Relaxed structures from a DFT study of the reaction (O)2Zr(NMe2)2* + H2O → (O)2Zr(NMe2)(OH)* + HNMe2 (co-reactant's ligand exchange; following O-H* + Zr(NMe2)4 → O-Zr(NMe2)3* + HNMe2 and then O-H* + O-Zr(NMe2)3* → (O)2Zr(NMe2)2* + HNMe2; the grafted Zr is bonded to two O and one OH of the surface) on amorphous SiO2 with 4.1 OH per nm²

They can include metastable forms, forms that only their symmetry keeps from distorting, and reference structures, such as a clean host or a free molecule. Many lattices were held, and may come from another functional. Learned potentials proposed many of the starting structures, and made any amorphous part.

A slab (6 C, 29 H, 3 N, 60 O, 29 Si and 1 Zr atoms), relaxed in r2SCAN+rVV10 with the first 34 atoms held:
128
Lattice="12.0481 0 0 -0.1842 12.0409 0 0 0 27.5" pbc="T T F"
H 6.495 8.504 6
H 1.397 2.37 6.221
H 5.891 4.253 6.189
H 11.44 11.547 6.235
O 0.269 11.591 6.618
O 0.771 2.226 6.933
O 8.161 3.645 7.092
H 10.633 4.226 7.212
Si 6.606 3.958 7.436
Si 6.571 8.685 7.449
Si 0.771 0.764 7.654
O 7.192 10.182 7.743
H 2.94 4.14 7.884
Si 9.444 3.98 8.027
O 5.941 2.668 8.148
O 7.549 7.546 8.092
O 5.076 8.57 8.086
O 2.237 0.405 8.21
O 6.488 5.182 8.481
O 9.145 0.083 8.704
O 11.695 0.874 8.784
O 9.067 5.368 8.81
O 3.884 10.753 8.875
O 9.703 2.679 8.951
Si 7.654 6.183 8.968
Si 7.948 10.878 9
Si 3.326 0.06 9.347
Si 10.2 1.178 9.301
Si 4.285 9.267 9.312
O 8.806 9.659 9.647
O 2.968 8.441 9.835
O 6.863 11.426 10.101
O 5.329 9.28 10.562
O 2.308 11.819 10.685
Si 3.023 4.294 9.327
O 3.021 5.891 9.452
O 4.471 1.165 9.661
Si 5.369 2.514 9.67
O 4.392 3.75 9.992
O 1.817 3.586 10.15
O 7.333 6.409 10.544
Si 2.847 7.017 10.564
O 6.532 2.62 10.81
O 10.356 1.088 10.901
O 1.393 6.778 11.249
Si 9.193 9.475 11.218
O 11.734 3.274 11.531
O 10.678 10 11.503
O 4.125 7.029 11.577
O 9.052 3.186 11.749
Si 1.3 3.306 11.662
O 9.006 7.961 11.72
Si 7.107 11.494 11.705
Si 10.457 2.364 11.903
Si 4.957 8.401 11.909
O 7.98 0.86 12.029
Si 7.624 2.433 12
Si 7.66 7.084 11.973
Si 2.009 0.279 12.143
O 8.168 10.356 12.105
O 1.951 1.915 12.222
O 0.331 11.783 12.371
O 6.403 7.996 12.481
O 1.68 4.573 12.637
Si 1.155 6.123 12.72
O 5.853 11.35 12.718
Si 11.427 10.572 12.815
O 3.974 9.258 12.857
O 7.934 6.081 13.208
O 11.694 6.141 13.325
O 2.757 11.618 13.273
O 10.722 1.842 13.399
O 0.221 9.313 13.374
O 7.177 2.769 13.515
O 1.954 7.172 13.683
H 5.037 5.924 13.847
O 10.376 11.223 13.89
Si 3.367 10.273 13.963
H 5.219 4.221 14.291
H 3.61 4.95 14.259
Si 1.162 8.436 14.368
Si 5.937 11.338 14.371
Si 10.325 0.706 14.469
C 4.66 5.142 14.525
H 8.04 10.627 14.606
O 8.761 0.899 14.809
Si 8.173 6.546 14.767
O 6.22 0.795 14.927
Si 7.435 1.874 14.89
Si 11.217 6.519 14.861
O 9.711 7.062 14.851
O 2.281 9.482 14.883
O 7.148 10.361 14.867
O 4.572 10.705 14.936
H 7.171 8.598 15.077
O 7.162 7.653 15.318
O 0.152 7.717 15.418
H 4.475 7.567 15.615
O 11.296 0.971 15.737
H 8.332 4.416 15.659
O 11.23 5.208 15.809
O 7.911 5.29 15.77
H -0.045 4.643 15.872
N 4.818 5.507 15.915
H 3.234 1.712 16.012
O 7.479 2.844 16.129
H 3.001 3.469 16.189
H 3.061 6.645 16.173
C 4.156 6.737 16.265
H 11.225 0.413 16.513
C 3.312 2.561 16.713
Zr 6.019 4.212 16.911
N 4.658 2.712 17.217
H 5.02 0.624 17.293
H 4.384 7.012 17.298
H 2.592 2.373 17.527
C 5.096 1.524 17.922
H 7.153 6.684 17.863
H 6.143 1.617 18.236
H 4.493 1.347 18.828
N 6.401 4.936 18.78
C 7.016 6.249 18.859
H 8.003 6.215 19.348
H 6.387 6.948 19.433
H 5.652 3.401 19.995
C 6.143 4.373 20.085
H 7.073 4.235 20.661
H 5.487 5.026 20.682

A slab (6 C, 29 H, 3 N, 60 O, 29 Si and 1 Zr atoms), relaxed in r2SCAN+rVV10 with the first 34 atoms held:
128
Lattice="12.0481 0 0 -0.1842 12.0409 0 0 0 27.5" pbc="T T F"
H 6.495 8.504 6
H 1.397 2.37 6.221
H 5.891 4.253 6.189
H 11.44 11.547 6.235
O 0.269 11.591 6.618
O 0.771 2.226 6.933
O 8.161 3.645 7.092
H 10.633 4.226 7.212
Si 6.606 3.958 7.436
Si 6.571 8.685 7.449
Si 0.771 0.764 7.654
O 7.192 10.182 7.743
H 2.94 4.14 7.884
Si 9.444 3.98 8.027
O 5.941 2.668 8.148
O 7.549 7.546 8.092
O 5.076 8.57 8.086
O 2.237 0.405 8.21
O 6.488 5.182 8.481
O 9.145 0.083 8.704
O 11.695 0.874 8.784
O 9.067 5.368 8.81
O 3.884 10.753 8.875
O 9.703 2.679 8.951
Si 7.654 6.183 8.968
Si 7.948 10.878 9
Si 3.326 0.06 9.347
Si 10.2 1.178 9.301
Si 4.285 9.267 9.312
O 8.806 9.659 9.647
O 2.968 8.441 9.835
O 6.863 11.426 10.101
O 5.329 9.28 10.562
O 2.308 11.819 10.685
Si 3.022 4.293 9.327
O 3.018 5.89 9.452
O 4.471 1.165 9.661
Si 5.368 2.514 9.67
O 4.391 3.751 9.991
O 1.816 3.583 10.149
O 7.332 6.408 10.544
Si 2.846 7.017 10.564
O 6.531 2.62 10.811
O 10.356 1.088 10.901
Si 9.193 9.475 11.218
O 1.394 6.78 11.253
O 11.733 3.274 11.533
O 10.68 9.997 11.505
O 4.126 7.029 11.575
O 9.051 3.186 11.749
Si 1.3 3.305 11.662
O 9.004 7.96 11.717
Si 7.107 11.494 11.705
Si 10.456 2.364 11.903
Si 4.956 8.401 11.908
O 7.98 0.86 12.028
Si 7.624 2.432 12
Si 7.658 7.085 11.972
Si 2.01 0.278 12.143
O 8.17 10.357 12.105
O 1.949 1.913 12.222
O 0.334 11.779 12.374
O 6.402 7.997 12.481
O 1.683 4.572 12.635
Si 1.16 6.122 12.723
O 5.855 11.349 12.719
Si 11.429 10.568 12.817
O 3.97 9.259 12.852
O 7.935 6.087 13.212
O 11.699 6.139 13.33
O 2.76 11.62 13.273
O 10.72 1.842 13.4
O 0.221 9.308 13.378
O 7.178 2.766 13.517
O 1.959 7.172 13.684
H 4.948 5.816 13.78
O 10.377 11.22 13.892
Si 3.368 10.273 13.962
H 5.188 4.142 14.299
H 3.569 4.849 14.342
Si 1.168 8.435 14.37
Si 5.939 11.335 14.372
Si 10.326 0.704 14.469
C 4.633 5.067 14.523
H 8.043 10.62 14.597
O 8.761 0.898 14.81
Si 8.183 6.572 14.764
O 9.717 7.108 14.826
O 6.218 0.791 14.931
Si 7.433 1.868 14.889
Si 11.211 6.535 14.857
O 2.283 9.484 14.884
O 7.152 10.36 14.866
O 4.575 10.698 14.935
H 7.167 8.606 15.095
O 7.162 7.659 15.324
O 0.161 7.714 15.423
H 4.464 7.54 15.531
H 8.455 4.466 15.624
O 11.295 0.973 15.737
O 11.182 5.224 15.807
O 7.978 5.3 15.766
H 11.944 4.644 15.877
N 4.881 5.502 15.878
O 7.469 2.835 16.131
H 3.106 6.603 16.19
C 4.202 6.725 16.223
H 3.046 1.939 16.266
H 2.949 3.712 16.416
H 11.255 0.391 16.498
C 3.237 2.795 16.938
Zr 6.091 4.242 16.908
H 4.481 7.041 17.232
N 4.624 2.864 17.335
H 4.905 0.76 17.426
H 2.571 2.672 17.808
C 5.033 1.665 18.043
H 6.091 1.721 18.327
H 8.547 5.506 18.287
N 6.527 5.09 18.721
H 4.449 1.523 18.967
C 7.824 5.614 19.101
H 7.765 6.685 19.353
H 4.6 4.794 19.498
C 5.568 5.199 19.802
H 8.229 5.091 19.982
H 5.421 6.25 20.099
H 5.899 4.651 20.7

A slab (6 C, 29 H, 3 N, 60 O, 29 Si and 1 Zr atoms), relaxed in r2SCAN+rVV10 with the first 34 atoms held:
128
Lattice="12.0481 0 0 -0.1842 12.0409 0 0 0 27.5" pbc="T T F"
H 6.495 8.504 6
H 1.397 2.37 6.221
H 5.891 4.253 6.189
H 11.44 11.547 6.235
O 0.269 11.591 6.618
O 0.771 2.226 6.933
O 8.161 3.645 7.092
H 10.633 4.226 7.212
Si 6.606 3.958 7.436
Si 6.571 8.685 7.449
Si 0.771 0.764 7.654
O 7.192 10.182 7.743
H 2.94 4.14 7.884
Si 9.444 3.98 8.027
O 5.941 2.668 8.148
O 7.549 7.546 8.092
O 5.076 8.57 8.086
O 2.237 0.405 8.21
O 6.488 5.182 8.481
O 9.145 0.083 8.704
O 11.695 0.874 8.784
O 9.067 5.368 8.81
O 3.884 10.753 8.875
O 9.703 2.679 8.951
Si 7.654 6.183 8.968
Si 7.948 10.878 9
Si 3.326 0.06 9.347
Si 10.2 1.178 9.301
Si 4.285 9.267 9.312
O 8.806 9.659 9.647
O 2.968 8.441 9.835
O 6.863 11.426 10.101
O 5.329 9.28 10.562
O 2.308 11.819 10.685
Si 3.006 4.29 9.33
O 2.986 5.887 9.459
O 4.475 1.167 9.665
Si 5.368 2.522 9.681
O 4.382 3.755 9.988
O 1.804 3.569 10.151
O 7.319 6.447 10.525
Si 2.846 7.017 10.574
O 10.326 1.076 10.904
O 6.505 2.647 10.863
Si 9.22 9.495 11.208
O 1.407 6.784 11.291
O 10.712 10.01 11.467
O 11.735 3.235 11.565
O 4.145 7.015 11.562
Si 1.306 3.29 11.672
O 9.02 7.985 11.712
Si 7.1 11.474 11.706
O 9.039 3.17 11.772
Si 10.443 2.34 11.918
Si 7.664 7.123 11.941
Si 4.955 8.396 11.906
Si 2.026 0.275 12.149
O 7.903 0.861 12.076
Si 7.605 2.44 12.053
O 8.218 10.392 12.101
O 1.976 1.908 12.23
O 0.342 11.794 12.372
O 6.41 8.018 12.484
O 1.696 4.555 12.637
Si 1.163 6.097 12.749
O 5.85 11.233 12.704
O 3.932 9.222 12.841
Si 11.466 10.553 12.789
O 7.968 6.071 13.113
O 11.689 6.105 13.333
O 0.27 9.285 13.303
O 2.766 11.599 13.277
O 10.678 1.804 13.416
O 7.256 2.767 13.621
O 1.944 7.136 13.737
O 10.427 11.166 13.894
Si 3.346 10.236 13.96
H 4.362 5.455 14.221
Si 1.145 8.42 14.367
Si 5.932 11.231 14.355
Si 10.328 0.637 14.471
H 3.758 3.05 14.47
H 7.677 4.294 14.733
Si 8.165 6.413 14.703
H 8.033 10.588 14.68
O 8.753 0.751 14.802
O 6.202 0.705 14.863
Si 7.445 1.74 14.938
Si 11.267 6.455 14.895
O 9.709 6.833 14.938
O 2.255 9.469 14.892
O 7.143 10.267 14.876
O 4.567 10.619 14.933
H 7.216 8.473 15.109
C 4.378 5.509 15.324
O 7.186 7.521 15.311
O 7.809 4.986 15.408
O 0.081 7.759 15.397
C 3.799 3.203 15.563
H 3.371 5.826 15.643
H 5.083 6.299 15.604
O 11.275 0.955 15.744
H 11.332 4.351 15.724
H 2.777 3.457 15.892
N 4.746 4.239 15.913
O 11.656 5.241 15.888
H 4.07 2.246 16.018
O 7.479 2.557 16.275
H 11.184 0.44 16.548
Zr 6.363 4.055 17.172
H 5.397 1.252 17.506
H 8.238 7.436 17.801
H 9.054 5.864 17.947
H 5.737 7.498 17.956
N 6.968 5.773 18.099
H 4.88 5.982 18.293
C 8.214 6.462 18.317
C 5.807 6.542 18.5
C 5.281 1.552 18.552
H 4.222 1.415 18.825
N 5.72 2.917 18.759
H 5.869 0.844 19.159
H 8.391 6.653 19.387
H 5.805 6.76 19.58
C 5.655 3.279 20.158
H 6.015 4.299 20.309
H 4.625 3.215 20.548
H 6.272 2.608 20.778

A slab (6 C, 29 H, 3 N, 60 O, 29 Si and 1 Zr atoms), relaxed in r2SCAN+rVV10 with the first 34 atoms held:
128
Lattice="12.0481 0 0 -0.1842 12.0409 0 0 0 27.5" pbc="T T F"
H 6.495 8.504 6
H 1.397 2.37 6.221
H 5.891 4.253 6.189
H 11.44 11.547 6.236
O 0.269 11.59 6.618
O 0.771 2.226 6.933
O 8.161 3.645 7.092
H 10.634 4.226 7.212
Si 6.606 3.958 7.436
Si 6.571 8.685 7.449
Si 0.771 0.764 7.654
O 7.192 10.182 7.744
H 2.94 4.14 7.884
Si 9.444 3.98 8.027
O 5.941 2.668 8.148
O 7.549 7.546 8.092
O 5.076 8.57 8.086
O 2.237 0.405 8.21
O 6.488 5.182 8.481
O 9.145 0.083 8.704
O 11.695 0.874 8.784
O 9.067 5.368 8.81
O 3.884 10.753 8.875
O 9.703 2.679 8.951
Si 7.654 6.183 8.968
Si 7.948 10.878 9
Si 3.326 0.06 9.346
Si 10.2 1.178 9.301
Si 4.285 9.267 9.312
O 8.806 9.659 9.647
O 2.968 8.441 9.835
O 6.863 11.426 10.101
O 5.329 9.28 10.562
O 2.308 11.819 10.685
Si 3.019 4.294 9.327
O 3.025 5.891 9.453
O 4.473 1.162 9.66
Si 5.367 2.513 9.671
O 4.385 3.744 9.993
O 1.805 3.593 10.146
O 7.315 6.42 10.534
Si 2.857 7.018 10.567
O 6.529 2.616 10.813
O 10.348 1.093 10.903
Si 9.196 9.471 11.214
O 1.41 6.785 11.263
O 11.724 3.279 11.541
O 10.683 9.995 11.494
O 4.136 7.027 11.579
Si 1.292 3.312 11.658
O 9.002 7.956 11.71
Si 7.108 11.489 11.706
O 9.039 3.182 11.771
Si 10.449 2.363 11.915
Si 4.963 8.401 11.912
O 7.968 0.858 12.049
Si 7.61 2.431 12.013
Si 7.657 7.08 11.963
Si 2.005 0.282 12.139
O 8.173 10.353 12.104
O 1.946 1.918 12.212
O 0.328 11.789 12.373
O 6.408 7.993 12.497
O 1.692 4.573 12.634
Si 1.175 6.124 12.73
O 5.863 11.325 12.728
Si 11.418 10.579 12.809
O 3.971 9.26 12.85
O 7.945 6.037 13.158
O 11.708 6.16 13.312
O 2.76 11.627 13.271
O 10.722 1.837 13.407
O 0.229 9.323 13.36
O 7.131 2.764 13.524
O 1.968 7.173 13.702
O 10.343 11.226 13.859
Si 3.369 10.279 13.956
Si 1.17 8.453 14.356
Si 5.957 11.277 14.38
Si 10.325 0.694 14.487
H 2.78 3.174 14.502
H 8.015 10.393 14.501
Si 8.279 6.428 14.713
O 9.727 7.177 14.729
Si 11.217 6.567 14.833
O 8.776 0.989 14.852
Si 7.392 1.864 14.881
O 2.286 9.492 14.881
O 7.129 10.253 14.861
O 4.57 10.688 14.94
O 6.245 0.728 14.958
H 1.319 2.489 15.227
H 7.021 8.256 15.154
O 7.135 7.323 15.396
O 0.161 7.747 15.417
C 2.334 2.855 15.451
O 8.454 5.062 15.591
H 4.04 4.937 15.732
O 11.3 0.75 15.757
H 2.912 1.996 15.827
H 9.396 4.902 15.8
O 11.248 5.278 15.793
H 7.583 3.709 16.059
O 7.273 2.786 16.183
H 11.369 1.538 16.353
N 2.304 3.943 16.42
C 3.623 4.502 16.652
H 4.326 3.731 16.997
Zr 0.453 4.34 17.138
H 3.579 5.287 17.411
H 1.53 6.927 17.443
N 11.635 2.584 17.82
H 9.625 1.876 17.892
H 9.792 3.629 17.852
H 1.304 1.409 18.128
C 10.244 2.71 18.25
H 11.828 0.523 18.292
C 0.274 1.484 18.488
C 1.287 6.811 18.508
N 0.686 5.514 18.766
H 0.609 7.636 18.771
H 2.222 6.94 19.073
H 10.159 2.748 19.345
H 0.297 1.636 19.577
C 0.347 5.312 20.156
H 11.958 4.32 20.301
H 11.669 6.06 20.508
H 1.236 5.387 20.799

A slab (4 C, 22 H, 2 N, 60 O, 29 Si and 1 Zr atoms), relaxed in r2SCAN+rVV10 with the first 34 atoms held:
118
Lattice="12.0481 0 0 -0.1842 12.0409 0 0 0 27.5" pbc="T T F"
H 6.495 8.504 6
H 1.397 2.37 6.221
H 5.891 4.253 6.189
H 11.44 11.547 6.236
O 0.269 11.59 6.618
O 0.771 2.226 6.933
O 8.161 3.645 7.092
H 10.634 4.226 7.212
Si 6.606 3.958 7.436
Si 6.571 8.685 7.449
Si 0.771 0.764 7.654
O 7.192 10.182 7.744
H 2.94 4.14 7.884
Si 9.444 3.98 8.027
O 5.941 2.668 8.148
O 7.549 7.546 8.092
O 5.076 8.57 8.086
O 2.237 0.405 8.21
O 6.488 5.182 8.481
O 9.145 0.083 8.704
O 11.695 0.874 8.784
O 9.067 5.368 8.81
O 3.884 10.753 8.875
O 9.703 2.679 8.951
Si 7.654 6.183 8.968
Si 7.948 10.878 9
Si 3.326 0.06 9.346
Si 10.2 1.178 9.301
Si 4.285 9.267 9.312
O 8.806 9.659 9.647
O 2.968 8.441 9.835
O 6.863 11.426 10.101
O 5.329 9.28 10.562
O 2.308 11.819 10.685
Si 3.025 4.294 9.319
O 3.047 5.892 9.42
O 4.469 1.164 9.658
Si 5.361 2.515 9.665
O 4.387 3.749 9.992
O 1.817 3.58 10.133
O 7.323 6.412 10.538
Si 2.862 7.006 10.542
O 6.518 2.62 10.803
O 10.345 1.103 10.902
O 1.403 6.744 11.201
Si 9.174 9.488 11.235
O 11.727 3.294 11.501
Si 1.297 3.298 11.642
O 4.134 7.015 11.562
O 10.632 10.037 11.608
O 9.017 3.211 11.716
O 8.994 7.965 11.713
Si 7.085 11.503 11.709
Si 10.431 2.406 11.869
Si 4.959 8.388 11.905
O 7.955 0.873 12.04
Si 7.602 2.447 11.995
Si 7.656 7.078 11.967
Si 1.994 0.258 12.142
O 8.134 10.358 12.115
O 1.924 1.897 12.212
O 0.324 11.761 12.396
O 6.401 7.984 12.49
O 1.709 4.555 12.617
Si 1.167 6.103 12.675
O 5.828 11.356 12.72
O 3.97 9.237 12.853
Si 11.39 10.605 12.921
O 7.945 6.052 13.177
O 11.699 6.109 13.242
O 2.737 11.582 13.27
O 10.671 1.929 13.379
O 7.127 2.798 13.504
O 0.123 9.316 13.515
O 1.947 7.179 13.623
Si 3.344 10.233 13.962
O 10.422 11.349 14.02
Si 1.131 8.381 14.39
Si 5.907 11.32 14.374
Si 10.302 0.845 14.533
H 3.264 2.254 14.612
Si 8.265 6.483 14.728
H 8.008 10.61 14.677
O 8.712 0.981 14.813
Si 11.223 6.398 14.797
O 9.77 7.1 14.757
O 6.174 0.783 14.929
Si 7.35 1.891 14.861
O 2.268 9.426 14.883
O 7.104 10.337 14.879
O 4.539 10.688 14.936
H 7.1 8.412 15.094
H 3.066 4.723 15.169
H 2.172 1.127 15.443
O 0.203 7.531 15.427
O 7.179 7.479 15.351
C 2.74 2.054 15.557
O 11.168 4.995 15.592
O 8.313 5.146 15.669
O 11.161 1.342 15.792
N 1.855 3.149 15.905
H 9.24 4.935 15.881
H 7.496 3.756 16.041
C 2.558 4.41 16.092
O 7.275 2.807 16.168
Zr 11.927 3.17 16.23
H 3.502 1.897 16.332
H 1.862 5.211 16.378
H 3.313 4.327 16.885
H 9.716 3.08 17.706
N 11.759 3.319 18.223
C 10.356 3.249 18.59
H 1.635 3.532 19.004
H 10.006 4.177 19.065
H 10.153 2.409 19.27
C 0.599 3.493 19.346
H 0.381 4.422 19.893
H 0.507 2.661 20.061

A slab (4 C, 22 H, 2 N, 60 O, 29 Si and 1 Zr atoms), relaxed in r2SCAN+rVV10 with the first 34 atoms held:
118
Lattice="12.0481 0 0 -0.1842 12.0409 0 0 0 27.5" pbc="T T F"
H 6.495 8.504 6
H 1.397 2.37 6.221
H 5.891 4.253 6.189
H 11.44 11.547 6.236
O 0.269 11.59 6.618
O 0.771 2.226 6.933
O 8.161 3.645 7.092
H 10.634 4.226 7.212
Si 6.606 3.958 7.436
Si 6.571 8.685 7.449
Si 0.771 0.764 7.654
O 7.192 10.182 7.744
H 2.94 4.14 7.884
Si 9.444 3.98 8.027
O 5.941 2.668 8.148
O 7.549 7.546 8.092
O 5.076 8.57 8.086
O 2.237 0.405 8.21
O 6.488 5.182 8.481
O 9.145 0.083 8.704
O 11.695 0.874 8.784
O 9.067 5.368 8.81
O 3.884 10.753 8.875
O 9.703 2.679 8.951
Si 7.654 6.183 8.968
Si 7.948 10.878 9
Si 3.326 0.06 9.346
Si 10.2 1.178 9.301
Si 4.285 9.267 9.312
O 8.806 9.659 9.647
O 2.968 8.441 9.835
O 6.863 11.426 10.101
O 5.329 9.28 10.562
O 2.308 11.819 10.685
Si 3.025 4.293 9.319
O 3.045 5.891 9.421
O 4.469 1.164 9.658
Si 5.361 2.514 9.665
O 4.387 3.749 9.992
O 1.817 3.578 10.13
O 7.324 6.412 10.538
Si 2.86 7.007 10.542
O 6.518 2.619 10.803
O 10.344 1.103 10.903
O 1.398 6.746 11.198
Si 9.174 9.488 11.235
O 11.728 3.294 11.499
Si 1.297 3.299 11.64
O 4.132 7.015 11.562
O 10.63 10.041 11.61
O 9.017 3.21 11.716
O 8.994 7.966 11.714
Si 7.085 11.503 11.709
Si 10.432 2.407 11.868
Si 4.958 8.387 11.905
O 7.954 0.872 12.043
Si 7.601 2.447 11.995
Si 7.657 7.078 11.967
Si 1.994 0.259 12.142
O 8.132 10.357 12.114
O 1.926 1.899 12.211
O 0.324 11.765 12.397
O 6.4 7.981 12.49
O 1.711 4.558 12.61
Si 1.165 6.105 12.673
O 5.827 11.353 12.718
O 3.97 9.236 12.853
Si 11.387 10.61 12.923
O 7.949 6.051 13.176
O 11.7 6.103 13.249
O 2.738 11.582 13.269
O 10.672 1.934 13.38
O 7.125 2.799 13.503
O 0.118 9.321 13.519
O 1.943 7.184 13.618
Si 3.344 10.234 13.961
O 10.42 11.357 14.021
Si 1.129 8.385 14.389
Si 5.908 11.315 14.372
Si 10.304 0.854 14.537
H 3.273 2.145 14.608
Si 8.268 6.473 14.73
H 8.009 10.6 14.672
O 8.715 0.996 14.822
Si 11.228 6.395 14.805
O 9.772 7.091 14.765
O 6.176 0.778 14.925
Si 7.345 1.894 14.862
O 2.267 9.429 14.882
O 7.105 10.331 14.876
O 4.54 10.686 14.936
H 3.113 4.648 14.994
H 7.096 8.396 15.096
O 0.206 7.532 15.429
O 7.179 7.464 15.356
H 2.162 1.093 15.508
C 2.747 2.016 15.563
O 11.185 4.996 15.608
O 8.318 5.132 15.664
O 11.17 1.348 15.793
N 1.883 3.148 15.843
C 2.616 4.402 15.942
H 9.243 4.927 15.889
H 7.484 3.753 16.047
O 7.244 2.809 16.169
Zr 11.963 3.168 16.219
H 1.944 5.233 16.193
H 3.508 1.895 16.346
H 3.386 4.348 16.724
H 9.817 3.017 17.814
N 11.882 3.275 18.221
C 10.504 3.166 18.666
H 1.793 3.504 18.904
H 10.168 4.07 19.195
H 10.357 2.3 19.326
C 0.779 3.431 19.302
H 0.572 4.338 19.889
H 0.742 2.575 19.991

A slab (4 C, 22 H, 2 N, 60 O, 29 Si and 1 Zr atoms), relaxed in r2SCAN+rVV10 with the first 34 atoms held:
118
Lattice="12.0481 0 0 -0.1842 12.0409 0 0 0 27.5" pbc="T T F"
H 6.495 8.504 6
H 1.397 2.37 6.221
H 5.891 4.253 6.189
H 11.44 11.547 6.236
O 0.269 11.59 6.618
O 0.771 2.226 6.933
O 8.161 3.645 7.092
H 10.634 4.226 7.212
Si 6.606 3.958 7.436
Si 6.571 8.685 7.449
Si 0.771 0.764 7.654
O 7.192 10.182 7.744
H 2.94 4.14 7.884
Si 9.444 3.98 8.027
O 5.941 2.668 8.148
O 7.549 7.546 8.092
O 5.076 8.57 8.086
O 2.237 0.405 8.21
O 6.488 5.182 8.481
O 9.145 0.083 8.704
O 11.695 0.874 8.784
O 9.067 5.368 8.81
O 3.884 10.753 8.875
O 9.703 2.679 8.951
Si 7.654 6.183 8.968
Si 7.948 10.878 9
Si 3.326 0.06 9.346
Si 10.2 1.178 9.301
Si 4.285 9.267 9.312
O 8.806 9.659 9.647
O 2.968 8.441 9.835
O 6.863 11.426 10.101
O 5.329 9.28 10.562
O 2.308 11.819 10.685
Si 3.026 4.294 9.319
O 3.049 5.893 9.419
O 4.469 1.164 9.658
Si 5.361 2.514 9.665
O 4.387 3.749 9.992
O 1.816 3.582 10.131
O 7.321 6.412 10.537
Si 2.862 7.006 10.542
O 6.516 2.619 10.805
O 10.343 1.104 10.902
O 1.401 6.742 11.198
Si 9.172 9.488 11.236
O 11.725 3.297 11.495
Si 1.295 3.3 11.64
O 4.132 7.016 11.563
O 10.627 10.041 11.615
O 9.015 3.212 11.714
O 8.992 7.965 11.713
Si 7.083 11.504 11.709
Si 10.43 2.409 11.865
Si 4.957 8.389 11.905
O 7.954 0.872 12.042
Si 7.601 2.447 11.996
Si 7.654 7.078 11.967
Si 1.992 0.259 12.141
O 8.13 10.357 12.115
O 1.921 1.898 12.209
O 0.323 11.762 12.392
O 6.398 7.984 12.491
O 1.708 4.555 12.616
Si 1.164 6.102 12.672
O 5.825 11.357 12.719
O 3.968 9.239 12.852
Si 11.388 10.61 12.926
O 7.942 6.051 13.175
O 11.696 6.108 13.239
O 2.733 11.585 13.273
O 10.671 1.933 13.375
O 7.128 2.798 13.505
O 0.12 9.32 13.519
O 1.943 7.18 13.62
Si 3.341 10.234 13.962
O 10.43 11.36 14.03
Si 1.128 8.382 14.389
Si 5.907 11.317 14.373
Si 10.308 0.86 14.537
H 3.308 2.554 14.548
Si 8.262 6.476 14.727
H 8.007 10.602 14.674
O 8.718 0.989 14.82
Si 11.218 6.398 14.793
O 9.765 7.1 14.753
O 6.179 0.779 14.93
Si 7.351 1.892 14.863
O 2.267 9.425 14.882
O 7.102 10.331 14.877
O 4.538 10.688 14.935
H 7.091 8.399 15.096
H 2.323 1.282 15.3
H 2.945 4.947 15.314
O 0.2 7.529 15.424
O 7.173 7.467 15.356
C 2.822 2.238 15.482
O 11.157 4.995 15.587
O 8.317 5.139 15.665
O 11.171 1.372 15.789
N 1.865 3.23 15.933
H 9.247 4.924 15.865
H 7.495 3.754 16.045
H 3.61 2.077 16.23
O 7.266 2.807 16.171
C 2.478 4.522 16.214
Zr 11.936 3.192 16.257
H 1.732 5.244 16.573
H 3.251 4.435 16.99
H 9.685 3.092 17.746
N 11.726 3.384 18.245
C 10.323 3.318 18.617
H 1.598 3.678 19.015
H 9.966 4.267 19.041
H 10.132 2.518 19.347
C 0.561 3.643 19.356
H 0.326 4.601 19.843
H 0.481 2.856 20.121
